Computed values

a mean-field microkinetic model on r²SCAN+rVV10//rev-vdW-DF2 (worse than guessing on published processes) gives thermal ALD of NbSi2 on Si-terminated NbSi2(10-12) from NbCp(CO)4, then Si3H8 (doses: 10 Pa for 2 s then 100 Pa for 10 s, with 5 s purges) (remark: this model missed its lab check; the model has no sink for the precursor's carbon, so any that stays limits growth; saturation is unsure, as dense layers rebuild the surface; no growth of NbSi2, with solid SiC favoured; that may be false, as this functional puts deposition too far uphill) a net number of Nb atoms deposited per unit area per cycle at 400 °C of 0.00 atoms/nm² and a net number of Si atoms deposited per unit area per cycle at 400 °C of 0.00 atoms/nm².